Simulation summary

DFT (LDA) gives HfTaAg intermetallic (P4/nmm) (remark: doubtful: it includes the strain energy of another functional's geometry) a formation enthalpy of -0.07 eV/atom. DFT-r2SCAN gives Ti3Ir2NiIn2Si (Amm2) (Pm chemical order, 55% hetero-pairs) a formation enthalpy of -0.66 eV/atom. PET-OMat-S (machine-learned potential) predicts that IrCo2CuAl4 intermetallic (R-3m) has a formation enthalpy of -0.57 eV/atom. MACE-MPA-0 (machine-learned potential) predicts that niobium zirconium boride (NbZrB2) (Amm2) has a formation enthalpy of -0.73 eV/atom. DFT (LDA) predicts that Na3SiTe3 (C2/m) (remark: doubtful: it includes the strain energy of another functional's geometry) has a formation enthalpy of -0.63 eV/atom. DFT-r2SCAN predicts that ScCu3O6 (Cmmm) has a formation enthalpy of -1.36 eV/atom. r²SCAN+rVV10 gives yttrium scandium indium nitride (YScInN3) (Imm2) (remark: doubtful: it includes the strain energy of another functional's geometry) a formation enthalpy of -1.43 eV/atom. MACE-MPA-0 (machine-learned potential) predicts that Co2NiPd3 intermetallic (P3m1) has a formation enthalpy of 0.08 eV/atom. DFT (LDA) predicts that MgIr2N6 (Cmmm) (remark: doubtful: it includes the strain energy of another functional's geometry) has a formation enthalpy of 0.71 eV/atom. rev-vdW-DF2 gives PNO2H6 (C2/m) a formation enthalpy of 0.37 eV/atom. Experiment gives PNO2H6 (Cmme) a formation enthalpy of -180 kcal/mol (298 K). OFR2 predicts that InGa5AsSb5 (P3m1) has a formation enthalpy of -0.21 eV/atom. SevenNet-0 (machine-learned potential) gives silver bismuth oxide (Ag5BiO5) (C2/m) a formation enthalpy of -0.36 eV/atom. vdW-DF predicts that mercury molybdenum oxide (HgMoO4) (C2/c) (remark: doubtful: it includes the strain energy of another functional's geometry) has a formation enthalpy of -1.78 eV/atom. PET-MAD-S 1.6 (machine-learned potential) gives aluminum sulfide (Al3S4) (Cmmm) a formation enthalpy of -1.09 eV/atom. TM predicts that Y6Sc2O (Fm-3m) has a formation enthalpy of -0.63 eV/atom. DFT-r2SCAN predicts that Ge2Si (I4/mmm) has a formation enthalpy of 0.55 eV/atom. DFT-PBEsol gives CsK5P2 (P3m1) a formation enthalpy of -0.21 eV/atom. DFT-PBEsol gives NbNi8 intermetallic (I4/mmm) a formation enthalpy of -0.14 eV/atom. MACE-MPA-0 (machine-learned potential) predicts that ZnScAlSeTe3 (P1) has a formation enthalpy of -0.72 eV/atom. DFT (LDA) gives TaMo3Se6Te2 (P3m1) (remark: doubtful: it includes the strain energy of another functional's geometry) a formation enthalpy of -0.60 eV/atom. PET-OMat-S (machine-learned potential) predicts that La2FeGaC (P4/mmm) has a formation enthalpy of -0.29 eV/atom. vdW-DF3-opt1 gives Cd2SeTe (P4/nmm) a formation enthalpy of -0.35 eV/atom. DFT-HSE06 predicts that yttrium iridium germanide (YIrGe2) (Cmcm) has a formation enthalpy of -0.86 eV/atom. DFT-r2SCAN predicts that ScTiCu intermetallic (P4/nmm) has a formation enthalpy of -0.11 eV/atom. DFT-HSE06 predicts that Hf2N2Se (Immm) has a formation enthalpy of -1.84 eV/atom. SevenNet-l3i5 (machine-learned potential) gives calcium cadmium oxide (Ca2CdO3) (C2/c) a formation enthalpy of -2.34 eV/atom. mBEEF gives vanadium carbide (V3C) (Cmcm) (remark: doubtful: it includes the strain energy of another functional's geometry) a formation enthalpy of -0.39 eV/atom. RPA@PBEsol predicts that Co3Ir (Immm) (remark: doubtful: it includes the strain energy of another functional's geometry) has a formation enthalpy of 0.05 eV/atom. MACE-MPA-0 (machine-learned potential) gives La3Ag2NiGa2Sn (Ima2) a formation enthalpy of -0.51 eV/atom. DFT-PBEsol predicts that uranium cobalt platinum germanide (U2CoPtGe) (Pmc2_1) has a formation enthalpy of -0.34 eV/atom. PET-OMat-S (machine-learned potential) predicts that Y4Sb3Se (Pmm2) has a formation enthalpy of -1.26 eV/atom. r²SCAN+D3(BJ) gives NbTi3Se6Te2 (P3m1) a formation enthalpy of -1.00 eV/atom.